Relaxed structures from a DFT study of these cases:
- MoCl5 adsorbed on a full inhibitor layer of butyltrihydroxysilane (bound by Si(nBu)(OH)3 + NH2* → SiC4H11O3* + NH3; 3.4 per nm²) on amorphous Si3N4 with 4.3 NH2 and 4.3 NH per nm²
- the reaction [C4H10O3Si]H* + MoCl5 → [C4H10O3Si]MoCl4* + HCl at a full inhibitor layer of butyltrihydroxysilane (bound by Si(nBu)(OH)3 + NH2* → SiC4H11O3* + NH3; 3.4 per nm²) on amorphous Si3N4 with 4.3 NH2 and 4.3 NH per nm²
- the reaction N-H* + MoCl5 → N-MoCl4* + HCl at a full inhibitor layer of butyltrihydroxysilane (bound by Si(nBu)(OH)3 + NH2* → SiC4H11O3* + NH3; 3.4 per nm²) on amorphous Si3N4 with 4.3 NH2 and 4.3 NH per nm²
- MoCl5 adsorbed on a full inhibitor layer of butyltrihydroxysilane (bound by Si(nBu)(OH)3 + NH2* → SiC4H11O3* + NH3; 3.4 per nm²), less one molecule per cell, on amorphous Si3N4 with 4.3 NH2 and 4.3 NH per nm²
- the reaction [C4H10O3Si]H* + MoCl5 → [C4H10O3Si]MoCl4* + HCl at a full inhibitor layer of butyltrihydroxysilane (bound by Si(nBu)(OH)3 + NH2* → SiC4H11O3* + NH3; 3.4 per nm²), less one molecule per cell, on amorphous Si3N4 with 4.3 NH2 and 4.3 NH per nm²
- the reaction N-H* + MoCl5 → N-MoCl4* + HCl at a full inhibitor layer of butyltrihydroxysilane (bound by Si(nBu)(OH)3 + NH2* → SiC4H11O3* + NH3; 3.4 per nm²), less one molecule per cell, on amorphous Si3N4 with 4.3 NH2 and 4.3 NH per nm²

They can include metastable forms and reference structures, such as a clean host or a free molecule. Learned potentials proposed many of the starting structures, and made any amorphous part.

A slab (C16H64N42O12Si35), relaxed in r2SCAN+rVV10 with the first 39 atoms held:
169
Lattice="10.7284 0 0 0.5929 10.8538 0 0 0 27.5" pbc="T T F"
H 2.188 4.547 6
H 5.754 2.33 6.18
H 10.494 4.261 6.169
H 3.997 7.335 6.398
H 6.981 8.052 6.417
H 3.483 2.948 6.589
H 6.258 10.457 6.727
H 5.228 4.859 6.786
Si 1.007 4.577 6.898
H 1.956 8.568 7.009
H 10.335 1.802 7.178
N 3.734 6.919 7.282
Si 5.192 1.868 7.478
N 3.711 2.662 7.536
N 8.811 6.255 7.483
H 2.967 10.382 7.474
N 5.474 0.144 7.553
H 8.732 0.884 7.605
H 11.187 8.916 7.608
N 0.959 6.191 7.706
Si 7.428 7.49 7.714
N 8.138 0.096 7.828
Si 4.791 5.75 7.882
Si 2.231 7.385 7.867
N 10.335 8.554 8.019
N 1.193 3.546 8.275
Si 10.277 6.88 8.401
N 3.258 10.443 8.433
Si 10.619 2.415 8.501
N 6.178 6.616 8.522
Si 6.697 0.455 8.707
N 6.376 2.136 8.839
Si 2.889 3.427 8.774
Si 9.291 9.658 8.783
Si 8.696 4.95 8.914
N 7.897 8.588 8.904
N 9.094 3.269 8.985
N 3.942 4.813 9.137
N 2.371 7.853 9.543
Si 2.273 0.799 9.619
N 0.555 1.154 9.555
Si 3.48 9.259 9.628
N 9.793 5.964 9.785
Si 7.484 3.031 9.855
N 7.277 4.747 9.9
N 3.09 2.268 10.004
N 4.977 8.632 9.994
Si 6.63 8.93 10.024
Si 6.414 6.198 10.217
N 7.101 10.536 10.328
N 9.646 10.567 10.285
Si 3.931 5.067 10.83
N 3.425 10.551 10.809
Si 10.519 0.309 10.881
Si 1.991 7.047 11.091
N 6.97 7.614 11.125
N 5.001 6.273 11.239
N 2.313 5.33 11.288
Si 10.041 5.756 11.448
N 7.737 2.479 11.493
Si 8.433 10.34 11.474
Si 3.648 2.454 11.64
Si 4.749 7.943 11.612
N 0.974 9.711 11.557
N 4.656 3.788 11.664
N 0.401 7.06 11.707
N 10.52 4.125 11.823
N 3.056 7.982 12.132
N 4.734 1.251 12.194
N 8.992 8.849 12.247
N 10.461 1.381 12.26
Si 9.402 2.797 12.309
Si 10.655 8.581 12.325
Si 4.368 10.708 12.27
Si 1.432 4.272 12.393
N 8.749 6.064 12.534
Si 7.935 7.542 12.517
Si 6.433 1.706 12.559
N 2.203 2.72 12.578
H 4.898 4.092 12.607
N 5.245 9.28 12.617
Si 2.156 9.371 12.77
N 7.363 0.32 12.867
H 8.465 5.267 13.107
Si 1.258 1.417 13.218
N 2.908 10.839 13.302
H 5.765 9.19 13.478
H 8.011 10.671 13.744
H 4.122 6.056 13.795
N 0.865 8.771 13.806
N 8.956 3.339 13.874
O 1.379 5.01 13.865
O 6.233 2.522 13.971
O 7.184 7.718 13.968
H 8.156 2.944 14.346
O 3.984 5.306 14.386
H 0.984 7.947 14.381
H 9.732 3.482 14.508
O 0.776 1.761 14.731
H 9.472 6.437 14.706
H 11.195 9.812 14.966
Si 2.474 5.245 15.073
O 3.899 2.02 15.252
Si 5.535 2.067 15.402
O 9.369 7.108 15.394
Si 7.973 7.971 15.402
H 2.618 7.643 15.494
O 8.385 9.556 15.533
H 3.442 1.228 15.583
H 9.326 9.843 15.659
O 10.886 10.407 15.737
H 6.7 0.025 15.795
O 5.872 0.538 15.819
H 2.922 3.223 15.844
C 2.16 6.805 16.036
Si 0.448 0.89 16.072
O 2.459 4.038 16.142
H 5.705 4.331 16.143
H 1.091 7.029 16.129
H 5.819 7.919 16.5
O 1.936 0.457 16.647
C 6.021 3.385 16.603
H 9.417 2.427 16.703
H 7.117 3.438 16.67
H 6.703 6.432 16.759
C 6.808 7.524 16.763
H 2.594 10.462 17.095
C 10.22 1.925 17.259
H 3.804 6.346 17.38
C 2.784 6.743 17.436
H 10.875 2.723 17.626
H 3.52 8.747 17.571
H 4.317 3.221 17.918
H 9.368 7.979 17.909
H 8.958 0.348 18.038
C 5.409 3.26 18.002
H 2.224 6.031 18.05
C 2.827 8.101 18.13
H 1.832 8.564 18.075
C 7.224 8.011 18.157
H 7.188 9.106 18.186
C 9.608 1.142 18.426
H 5.509 5.358 18.432
H 8.687 6.458 18.438
H 5.717 2.315 18.466
C 8.614 7.543 18.576
H 8.056 2.571 18.771
C 5.792 4.418 18.918
H 6.496 7.662 18.898
H 10.398 0.635 18.995
H 6.883 4.453 19.025
C 8.8 2.03 19.364
C 3.278 8.008 19.581
H 4.241 7.497 19.655
H 9.458 2.792 19.795
C 8.941 7.908 20.017
H 3.388 8.992 20.04
H 7.398 0.529 20.056
H 4.046 4.372 20.198
H 2.558 7.438 20.173
H 8.885 8.988 20.171
C 5.135 4.337 20.288
H 9.944 7.584 20.297
C 8.102 1.255 20.472
H 8.233 7.439 20.706
H 5.395 3.403 20.793
H 5.445 5.162 20.932
H 8.821 0.705 21.083
H 7.542 1.918 21.135

A slab (C16Cl4H63MoN42O12Si35, net moment 1 μB), relaxed in r2SCAN+rVV10 with the first 39 atoms held:
173
Lattice="10.7284 0 0 0.5929 10.8538 0 0 0 30" pbc="T T F"
H 2.188 4.547 6
H 5.754 2.33 6.18
H 10.494 4.261 6.169
H 3.997 7.335 6.398
H 6.981 8.052 6.417
H 3.483 2.948 6.589
H 6.258 10.457 6.727
H 5.228 4.859 6.786
Si 1.007 4.577 6.898
H 1.956 8.568 7.009
H 10.335 1.802 7.178
N 3.734 6.919 7.282
Si 5.192 1.868 7.478
N 3.711 2.662 7.536
N 8.811 6.255 7.483
H 2.967 10.382 7.474
N 5.474 0.144 7.553
H 8.732 0.884 7.606
H 11.187 8.916 7.608
N 0.959 6.191 7.706
Si 7.428 7.49 7.714
N 8.138 0.096 7.828
Si 4.791 5.75 7.882
Si 2.231 7.385 7.867
N 10.335 8.554 8.019
N 1.193 3.546 8.275
Si 10.277 6.88 8.401
N 3.258 10.443 8.433
Si 10.619 2.415 8.501
N 6.178 6.616 8.522
Si 6.697 0.455 8.707
N 6.376 2.136 8.839
Si 2.889 3.427 8.774
Si 9.291 9.658 8.783
Si 8.696 4.95 8.914
N 7.897 8.588 8.904
N 9.094 3.269 8.985
N 3.942 4.813 9.137
N 2.371 7.853 9.543
Si 2.27 0.797 9.613
N 0.555 1.157 9.553
Si 3.483 9.257 9.632
N 9.807 5.939 9.791
Si 7.483 3.038 9.863
N 7.272 4.747 9.887
N 3.066 2.277 10.013
N 4.979 8.636 10.013
Si 6.633 8.923 10.036
Si 6.419 6.204 10.219
N 7.1 10.537 10.328
N 9.642 10.592 10.281
Si 3.921 5.081 10.827
N 3.429 10.56 10.798
Si 10.524 0.308 10.876
Si 1.979 7.046 11.08
N 7.002 7.605 11.115
N 2.285 5.317 11.245
N 5.002 6.277 11.216
N 7.743 2.53 11.534
Si 10.032 5.772 11.465
Si 8.431 10.364 11.471
Si 3.642 2.45 11.629
Si 4.721 7.926 11.628
N 0.97 9.718 11.554
N 4.619 3.803 11.689
N 0.392 7.072 11.695
N 10.51 4.169 12.001
N 3.035 7.989 12.107
N 4.732 1.254 12.182
N 8.984 8.884 12.247
Si 4.38 10.693 12.246
N 10.483 1.389 12.258
Si 9.419 2.786 12.339
Si 10.642 8.592 12.321
Si 1.481 4.315 12.457
N 8.71 6.082 12.501
Si 7.927 7.577 12.533
Si 6.427 1.724 12.612
H 4.893 4.141 12.611
N 5.263 9.268 12.604
N 2.212 2.71 12.652
Si 2.146 9.351 12.77
N 7.396 0.358 12.875
Si 1.24 1.365 13.266
H 8.694 5.534 13.347
N 2.929 10.812 13.281
H 5.598 9.173 13.553
H 7.966 10.649 13.721
N 0.848 8.762 13.794
O 1.651 5.138 13.854
O 7.201 7.752 13.987
H 3.26 2.471 14.076
O 6.135 2.45 14.056
N 8.982 2.789 14.053
H 8.874 1.781 14.229
O 4.09 5.884 14.209
H 0.981 7.939 14.366
H 4.845 6.158 14.739
O 0.803 1.54 14.82
Cl 7.033 4.986 14.94
O 3.611 2.234 14.958
Si 2.689 5.611 15.043
H 11.115 9.731 15.121
O 5.27 0.234 15.236
Si 5.168 1.869 15.283
H 3.42 10.72 15.411
Si 7.656 8.127 15.532
O 8.195 9.683 15.471
H 6.715 10.7 15.511
H 2.558 7.996 15.721
H 3.072 3.536 15.771
Mo 8.656 3.652 15.757
H 9.105 9.898 15.772
O 10.929 10.299 15.92
O 8.943 7.257 16.03
H 5.328 8.535 15.964
Cl 10.713 4.339 16.103
O 2.868 4.427 16.132
C 2.141 7.052 16.089
H 1.05 7.166 16.067
Si 0.836 0.522 16.151
O 2.876 10.618 16.203
C 6.108 8.026 16.547
Cl 8.252 1.607 16.592
H 5.796 6.976 16.625
H 8.79 6.57 16.696
C 5.359 2.572 16.991
H 4.502 3.236 17.13
H 6.218 3.22 17.134
H 3.628 6.697 17.643
C 2.55 6.884 17.565
C 0.555 1.314 17.799
H 10.38 1.921 17.775
H 2.108 2.841 17.763
Cl 8.162 4.622 17.917
H 6.715 9.588 17.924
H 6.178 0.841 18.022
H 4.433 0.906 18.024
H 2.068 5.99 17.973
C 6.174 8.637 17.956
H 2.697 8.979 18.01
C 5.331 1.528 18.113
H 1.116 8.294 18.32
H 5.159 8.886 18.287
H 0.291 0.466 18.448
C 2.192 8.097 18.414
C 1.656 2.14 18.471
H 7.829 7.439 18.645
H 2.46 1.483 18.817
H 6.258 6.781 19.03
C 6.824 7.718 18.98
H 0.309 3.607 19.257
C 5.379 2.195 19.482
H 4.6 2.961 19.523
H 6.331 2.727 19.582
C 1.082 2.933 19.645
H 2.673 4.403 19.759
C 2.563 7.899 19.878
H 3.631 7.689 19.984
H 0.564 2.243 20.322
H 2.021 7.056 20.312
H 7.569 9.223 20.347
C 2.117 3.733 20.42
C 6.916 8.347 20.362
H 4.255 0.673 20.543
H 2.338 8.786 20.474
H 6.002 0.47 20.638
C 5.203 1.213 20.63
H 5.934 8.674 20.714
H 2.839 3.075 20.909
H 7.319 7.645 21.093
H 1.649 4.343 21.195
H 5.211 1.72 21.597

A slab (C16Cl5H64MoN42O12Si35, net moment 1 μB), relaxed in r2SCAN+rVV10 with the first 39 atoms held:
175
Lattice="10.7284 0 0 0.5929 10.8538 0 0 0 30" pbc="T T F"
H 2.188 4.547 6
H 5.754 2.33 6.18
H 10.494 4.261 6.169
H 3.997 7.335 6.398
H 6.981 8.052 6.418
H 3.483 2.948 6.589
H 6.258 10.457 6.727
H 5.228 4.859 6.786
Si 1.007 4.577 6.898
H 1.956 8.568 7.009
H 10.335 1.802 7.178
N 3.734 6.919 7.282
Si 5.192 1.868 7.478
N 3.711 2.662 7.536
N 8.811 6.255 7.483
H 2.967 10.382 7.474
N 5.474 0.144 7.553
H 8.732 0.884 7.606
H 11.187 8.916 7.608
N 0.959 6.191 7.706
Si 7.428 7.49 7.714
N 8.138 0.096 7.828
Si 4.791 5.75 7.882
Si 2.231 7.385 7.867
N 10.335 8.554 8.019
N 1.193 3.546 8.275
Si 10.277 6.88 8.401
N 3.258 10.443 8.433
Si 10.619 2.415 8.501
N 6.178 6.616 8.522
Si 6.697 0.455 8.707
N 6.376 2.136 8.839
Si 2.889 3.427 8.774
Si 9.291 9.658 8.783
Si 8.696 4.95 8.914
N 7.897 8.588 8.904
N 9.094 3.269 8.985
N 3.942 4.813 9.137
N 2.371 7.853 9.543
N 0.559 1.145 9.547
Si 2.279 0.8 9.618
Si 3.484 9.26 9.629
Si 7.488 3.03 9.85
N 9.783 5.974 9.786
N 7.279 4.747 9.902
N 3.098 2.267 10.001
N 4.985 8.64 9.988
Si 6.64 8.933 10.032
Si 6.418 6.2 10.213
N 7.102 10.54 10.336
N 9.641 10.558 10.293
Si 3.926 5.069 10.829
N 3.428 10.557 10.818
Si 10.528 0.276 10.863
Si 1.977 7.037 11.085
N 6.977 7.612 11.13
N 5.002 6.273 11.218
N 2.297 5.318 11.271
Si 10.017 5.758 11.449
N 7.756 2.486 11.484
Si 8.426 10.37 11.499
Si 3.654 2.452 11.639
Si 4.754 7.934 11.597
N 0.973 9.681 11.554
N 4.642 3.798 11.68
N 0.388 7.047 11.715
N 10.491 4.118 11.781
N 3.062 7.958 12.124
N 4.743 1.269 12.223
N 10.477 1.346 12.237
Si 9.426 2.764 12.27
Si 10.649 8.567 12.348
N 8.986 8.868 12.281
Si 4.394 10.708 12.274
Si 1.408 4.245 12.352
Si 7.911 7.568 12.55
Si 6.443 1.764 12.597
N 2.19 2.695 12.555
H 4.861 4.122 12.623
N 8.746 6.082 12.569
N 5.259 9.269 12.597
Si 2.168 9.342 12.748
N 7.373 0.376 12.894
H 8.329 5.284 13.038
Si 1.246 1.4 13.201
N 2.911 10.813 13.307
H 5.637 9.138 13.525
O 1.328 4.914 13.849
N 0.905 8.738 13.806
H 7.994 10.706 13.771
O 6.215 2.687 13.94
N 9.109 3.155 13.907
H 3.851 6.429 13.893
O 7.144 7.732 13.996
H 9.849 3.725 14.304
O 3.899 5.553 14.299
H 1.033 7.931 14.407
H 9.004 2.342 14.508
H 9.47 6.648 14.696
O 0.842 1.74 14.757
H 11.083 9.787 14.864
Si 2.494 5.067 15.015
H 7.91 5.048 15.227
H 2.861 10.529 15.196
H 2.239 2.893 15.349
O 9.401 7.376 15.326
Si 7.948 8.156 15.394
O 8.284 9.758 15.354
Si 6.753 2.878 15.46
H 9.232 10.034 15.472
O 10.749 10.473 15.544
Cl 5.49 10.766 15.526
O 2.829 3.602 15.639
O 7.801 1.709 15.894
Si 0.572 0.677 16.017
C 7.25 4.576 15.952
H 6.315 5.147 15.952
H 0.942 6.709 16.034
H 3.024 8.092 16.019
H 3.733 0.132 16.103
H 7.47 0.818 16.094
O 2.605 10.723 16.128
C 1.897 6.248 16.312
O 5.512 2.667 16.63
H 9.862 3.914 16.742
C 2.89 7.316 16.785
H 9.667 5.651 16.887
H 3.878 6.868 16.928
H 6.55 6.883 17.025
C 7.026 7.861 16.961
H 6.222 8.601 17.017
H 1.654 5.61 17.17
C 7.891 4.547 17.352
C 9.408 4.7 17.358
H 9.794 1.851 17.475
C 0.082 1.462 17.594
H 0.729 2.316 17.816
H 7.675 3.592 17.861
H 1.567 8.594 17.9
H 7.453 5.312 17.997
H 8.827 7.375 18.085
C 2.443 7.964 18.092
C 7.993 8.083 18.139
H 8.442 9.081 18.052
H 3.925 9.555 18.123
Mo 5.255 2.64 18.403
Cl 4.375 4.792 18.482
H 10.747 10.478 18.541
Cl 6.258 0.535 18.626
H 1.112 0 18.822
C 0.117 0.45 18.753
C 9.962 4.65 18.774
H 0.322 4.728 18.792
H 2.108 7.17 18.77
C 3.548 8.758 18.768
Cl 3.258 1.761 18.907
H 4.384 8.101 19.014
H 9.686 3.718 19.271
H 9.558 5.471 19.373
C 7.329 7.976 19.506
H 6.463 8.642 19.532
H 6.944 6.958 19.651
H 3.206 9.219 19.698
C 10.484 1.068 20.099
H 9.437 1.394 20.075
H 0.358 1.971 20.251
Cl 6.449 3.208 20.264
H 8.611 9.389 20.511
H 9.18 7.72 20.618
C 8.287 8.351 20.628
H 10.755 10.025 21.101
C 10.71 0.103 21.253
H 1.634 10.705 21.345
H 7.821 8.26 21.61
H 10.385 0.53 22.203

A slab (C16Cl4H63MoN42O12Si35, net moment 1 μB), relaxed in r2SCAN+rVV10 with the first 39 atoms held:
173
Lattice="10.7284 0 0 0.5929 10.8538 0 0 0 30" pbc="T T F"
H 2.188 4.547 6
H 5.754 2.33 6.18
H 10.494 4.261 6.169
H 3.997 7.335 6.398
H 6.981 8.052 6.418
H 3.483 2.948 6.589
H 6.258 10.457 6.727
H 5.228 4.859 6.786
Si 1.007 4.577 6.898
H 1.956 8.568 7.009
H 10.335 1.802 7.178
N 3.734 6.919 7.282
Si 5.192 1.868 7.478
N 3.711 2.662 7.536
N 8.811 6.255 7.483
H 2.967 10.382 7.474
N 5.474 0.144 7.553
H 8.732 0.884 7.606
H 11.187 8.916 7.608
N 0.959 6.191 7.706
Si 7.428 7.49 7.714
N 8.138 0.096 7.828
Si 4.791 5.75 7.882
Si 2.231 7.385 7.867
N 10.335 8.554 8.019
N 1.193 3.546 8.275
Si 10.277 6.88 8.401
N 3.258 10.443 8.433
Si 10.619 2.415 8.501
N 6.178 6.616 8.522
Si 6.697 0.455 8.707
N 6.376 2.136 8.839
Si 2.889 3.427 8.774
Si 9.291 9.658 8.783
Si 8.696 4.95 8.914
N 7.897 8.588 8.904
N 9.094 3.269 8.985
N 3.942 4.813 9.137
N 2.371 7.853 9.543
Si 2.271 0.8 9.619
N 0.552 1.148 9.556
Si 3.482 9.26 9.629
N 9.782 5.972 9.786
Si 7.488 3.031 9.851
N 7.277 4.746 9.898
N 3.092 2.267 10.003
N 4.983 8.643 9.992
Si 6.637 8.936 10.029
Si 6.418 6.2 10.215
N 7.105 10.541 10.334
N 9.645 10.554 10.295
Si 3.928 5.068 10.829
N 3.414 10.551 10.815
Si 10.523 0.291 10.885
Si 1.979 7.04 11.076
N 6.963 7.622 11.139
N 5.003 6.27 11.217
N 2.303 5.323 11.272
Si 10.019 5.757 11.449
N 7.746 2.482 11.486
Si 8.431 10.356 11.496
Si 3.636 2.449 11.647
Si 4.772 7.933 11.603
N 0.968 9.696 11.581
N 4.632 3.793 11.682
N 0.391 7.049 11.698
N 10.501 4.126 11.798
N 3.06 7.972 12.112
N 4.729 1.258 12.209
N 10.465 1.362 12.26
Si 9.42 2.781 12.294
Si 10.654 8.558 12.35
N 8.99 8.861 12.286
Si 4.373 10.706 12.266
Si 1.418 4.25 12.363
N 8.733 6.073 12.547
Si 6.43 1.74 12.564
N 2.178 2.692 12.562
H 4.901 4.094 12.616
Si 7.917 7.558 12.55
N 5.244 9.278 12.613
Si 2.164 9.355 12.771
N 7.358 0.358 12.884
H 8.423 5.291 13.119
Si 1.24 1.409 13.248
N 2.92 10.824 13.319
H 5.694 9.145 13.507
H 3.325 6.936 13.604
O 1.382 4.946 13.848
N 0.908 8.708 13.807
H 7.967 10.694 13.761
O 6.166 2.631 13.919
N 9.075 3.251 13.909
O 7.133 7.732 13.981
H 9.88 3.712 14.322
O 3.598 6.389 14.366
H 1.041 7.921 14.432
H 8.834 2.482 14.531
O 0.81 1.718 14.79
H 10.998 9.771 14.792
Si 2.555 5.289 14.961
H 9.379 6.577 15.028
O 3.523 3.988 15.201
H 7.383 4.986 15.375
Si 7.833 8.175 15.421
O 8.174 9.779 15.421
O 10.615 10.475 15.416
H 2.956 10.566 15.413
Si 6.523 2.713 15.493
O 9.296 7.421 15.483
H 9.154 10.024 15.455
H 3.15 3.289 15.75
H 7.524 0.727 15.942
O 7.717 1.678 15.861
Si 0.461 0.621 15.997
C 6.797 4.418 16.103
H 5.802 4.876 16.12
H 0.914 6.582 16.248
O 2.438 10.629 16.23
O 5.266 2.095 16.502
C 1.708 5.866 16.499
H 9.369 3.682 16.835
H 6.212 6.904 16.791
H 1.185 5.007 16.941
C 6.736 7.859 16.864
H 5.955 8.632 16.87
H 9.297 5.432 17.002
H 3.09 7.408 17.125
H 9.498 1.533 17.472
C 7.458 4.425 17.49
C 8.979 4.491 17.463
C 2.647 6.493 17.537
C 10.555 1.279 17.59
H 3.483 5.813 17.747
H 0.345 2.19 17.889
Cl 2.792 2.899 18.1
H 7.189 3.523 18.05
H 7.072 5.255 18.088
Mo 4.852 1.801 18.229
H 8.339 7.185 18.161
C 7.554 7.949 18.163
H 8.076 8.912 18.198
H 10.671 10.198 18.445
H 1.095 7.491 18.638
C 10.713 0.208 18.685
Cl 6.833 0.698 18.721
H 1.607 10.688 18.693
Cl 4.355 10.763 18.728
C 1.935 6.816 18.846
C 9.553 4.382 18.868
H 10.643 4.373 18.865
H 1.499 5.895 19.246
H 9.215 3.464 19.353
H 6.211 6.83 19.419
C 6.71 7.807 19.423
H 5.911 8.554 19.4
H 9.229 5.224 19.485
H 3.284 8.37 19.523
C 2.855 7.434 19.887
Cl 5.289 3.178 19.976
C 10.368 0.714 20.079
H 9.331 1.067 20.092
H 3.684 6.761 20.124
H 0.267 1.583 20.305
H 8.344 7.242 20.737
C 7.532 7.973 20.692
H 7.981 8.969 20.732
H 2.323 7.65 20.815
H 10.547 9.615 20.925
C 11.161 10.494 21.139
H 1.475 10.167 21.167
H 6.92 7.846 21.587
H 10.895 10.852 22.135

A slab (C12Cl5H55MoN43O9Si34, net moment 1 μB), relaxed in r2SCAN+rVV10 with the first 39 atoms held:
159
Lattice="10.7284 0 0 0.5929 10.8538 0 0 0 27.5" pbc="T T F"
H 2.188 4.547 6
H 5.754 2.33 6.18
H 10.494 4.261 6.169
H 3.997 7.335 6.398
H 6.981 8.052 6.417
H 3.483 2.948 6.589
H 6.258 10.457 6.727
H 5.228 4.859 6.786
Si 1.007 4.577 6.898
H 1.956 8.568 7.009
H 10.335 1.802 7.178
N 3.734 6.919 7.282
Si 5.192 1.868 7.478
N 3.711 2.662 7.536
N 8.811 6.255 7.483
H 2.967 10.382 7.474
N 5.474 0.144 7.553
H 8.732 0.884 7.605
H 11.187 8.916 7.608
N 0.959 6.191 7.706
Si 7.428 7.49 7.714
N 8.138 0.096 7.828
Si 4.791 5.75 7.882
Si 2.231 7.385 7.867
N 10.335 8.554 8.019
N 1.193 3.546 8.275
Si 10.277 6.88 8.401
N 3.258 10.443 8.433
Si 10.619 2.415 8.501
N 6.178 6.616 8.522
Si 6.697 0.455 8.707
N 6.376 2.136 8.839
Si 2.889 3.427 8.774
Si 9.291 9.658 8.783
Si 8.696 4.95 8.914
N 7.897 8.588 8.904
N 9.094 3.269 8.985
N 3.942 4.813 9.137
N 2.371 7.853 9.543
Si 2.265 0.8 9.615
N 0.545 1.134 9.552
Si 3.475 9.253 9.625
Si 7.499 3.025 9.846
N 9.798 5.96 9.782
N 7.266 4.741 9.878
N 3.08 2.262 10.001
N 4.984 8.643 10.01
Si 6.654 8.923 10.042
Si 6.422 6.196 10.225
N 7.099 10.536 10.342
N 9.636 10.531 10.31
Si 3.917 5.089 10.826
N 3.445 10.548 10.805
Si 10.517 0.279 10.891
Si 1.966 7.058 11.099
N 7.011 7.596 11.101
N 4.997 6.291 11.223
N 2.299 5.341 11.293
Si 10.034 5.744 11.447
N 7.797 2.463 11.459
Si 8.418 10.355 11.522
Si 3.647 2.455 11.638
N 4.63 3.797 11.609
Si 4.74 7.944 11.644
N 0.964 9.685 11.589
N 11.108 7.061 11.718
N 10.52 4.117 11.822
N 3.04 7.982 12.149
N 4.735 1.276 12.247
N 10.482 1.359 12.254
Si 9.429 2.771 12.29
N 8.956 8.862 12.335
Si 4.386 10.713 12.28
Si 1.431 4.252 12.39
Si 10.627 8.567 12.383
H 5.075 4.03 12.493
N 8.722 6.027 12.493
Si 7.918 7.508 12.537
Si 6.451 1.79 12.575
N 2.199 2.699 12.571
N 5.269 9.284 12.612
Si 2.134 9.369 12.821
N 7.372 0.393 12.901
Si 1.259 1.403 13.234
H 8.584 5.349 13.236
N 2.92 10.834 13.289
H 5.592 9.201 13.574
H 3.232 6.965 13.738
N 6.231 2.908 13.824
N 0.846 8.79 13.848
H 7.889 10.727 13.767
N 9.045 3.211 13.919
O 1.384 4.929 13.882
O 7.049 7.513 13.896
H 6.964 3.542 14.104
H 5.39 2.981 14.378
H 9.858 3.578 14.404
H 8.654 2.468 14.489
O 3.358 6.577 14.624
H 0.969 8.078 14.558
O 0.811 1.717 14.765
H 10.707 10.006 14.798
Si 2.518 5.244 15.036
O 3.618 4.026 15.083
H 3.303 3.15 15.341
O 6.361 9.425 15.373
O 10.29 10.681 15.401
Si 7.189 8.01 15.456
O 8.747 8.278 15.846
H 9.126 9.172 15.798
Si 0.135 0.822 15.988
H 5.472 6.46 15.958
Cl 4.215 1.11 16.133
H 6.083 9.931 16.144
H 7.048 5.775 16.276
H 10.967 7.01 16.29
H 2.215 0.143 16.47
C 6.427 6.664 16.456
O 1.893 10.733 16.633
C 1.738 5.489 16.695
H 1.823 7.649 16.723
H 9.238 2.481 16.804
H 1.008 4.69 16.874
C 1.099 6.858 16.953
C 10.116 1.975 17.223
Cl 6.321 3.299 17.252
H 10.851 2.765 17.42
H 2.536 5.325 17.431
C 6.228 6.853 17.963
H 10.129 8.771 18.021
H 5.729 7.809 18.162
Mo 4.924 1.916 18.297
H 5.546 6.08 18.338
H 8.946 0.559 18.372
C 0.629 7.028 18.396
H 8.228 7.534 18.378
C 9.746 1.29 18.544
H 8 5.808 18.554
H 10.54 6.325 18.592
H 1.025 9.146 18.576
Cl 2.781 2.411 18.72
C 10.92 8.453 18.703
Cl 6.3 10.692 18.704
C 7.529 6.78 18.752
H 10.603 0.712 18.907
H 1.446 6.741 19.068
H 8.443 2.838 19.286
C 9.312 2.266 19.632
H 10.544 8.55 19.724
H 10.113 2.998 19.792
C 7.325 6.952 20.25
Cl 5.584 2.646 20.369
H 6.882 7.926 20.476
H 6.655 6.184 20.645
H 8.173 0.84 20.799
H 8.269 6.883 20.792
C 8.982 1.561 20.94
H 9.851 1.016 21.317
H 8.665 2.266 21.709
